Fe3PtNi2 (space group No. 65), shear strain of +3.6% between the [001] and [100] directions by PBEsol => net magnetic moment μ 1.6 μ_B/atom
MnFeZn4 (space group No. 71) by PBEsol => net magnetic moment μ 0.9 μ_B/atom
AuCuFe2O4 (space group P-6m2), +2.4% biaxial strain in the (0001) plane by PBEsol (remark: doubtful: it relaxed to a cell whose proportions differ from the given one's by over 8%) => net magnetic moment μ 0.3 μ_B/atom
BiCo2F9 (space group No. 150) by AM05 => net magnetic moment μ 0.7 μ_B/atom
Co2Pt (space group No. 63), 90° spiral spin structure by WC => net magnetic moment μ 0.0 μ_B/atom
KSmO2 (space group No. 166) by BEEF-vdW => net magnetic moment μ 1.2 μ_B/atom
MnPtCu2 (space group No. 123), 10 GPa by LDA => net magnetic moment μ 1.1 μ_B/atom
Hf2VS6 (space group No. 148), +3% isotropic strain within the (0001) plane by rMGGAC => net magnetic moment μ 0.1 μ_B/atom
BaSrCo4O8 (space group No. 162), same cell size and shape as BaSrFe4O8 by PBEsol => net magnetic moment μ 0.5 μ_B/atom
CoAg2Cu2 (space group I4/mmm), -1% biaxial strain in the (001) plane by PBEsol => net magnetic moment μ 0.3 μ_B/atom
Fe5Ir4 (space group No. 139), shear strain of +1.2% between the [110] and [001] directions by PBEsol (remark: not the ground state) => net magnetic moment μ 0.8 μ_B/atom
Mn2Rh3Ge (space group P63/mmc), on the lattice of Mn2Co3Ge by r²SCAN => net magnetic moment μ 1.4 μ_B/atom